Compound; Space group; Functional; Mean atomic volume [Å³/atom]
Ag5SbTe4; Cmc2_1, no. 36; PBE; 28.3
K2NiFeO4; I-4, no. 82; r2SCAN+rVV10; 14.9